Q: What does HSE06 give for the (001) surface plane of Mg₂ZnO₃ (Immm) (13.6 Å thick)?
A: The calculated Eg^dir is 2.872 eV.